Calculated properties

formula & theory & electronic DOS in a window of about ±0.2 eV centered on the Fermi energy [states/eV per atom] & average band velocity magnitude at E$_F$ [10⁵ m/s] & Voigt–Reuss–Hill shear modulus [GPa] & VRH Young's modulus [GPa] & elastic constant C$_{11}$ [GPa] & elastic constant C$_{12}$ [GPa] & experimental value \\
\hline
hcp copper & DFT (r2SCAN) & 0.310 & 10.09 & 53.41 & 144.2 & 237.2 & 143.1 & Cu (Fm-3m): shear modulus 48.3 GPa (293 K, 99.9% purity); Cu (fcc, Fm-3m): Young's modulus 125 GPa (298 K) \\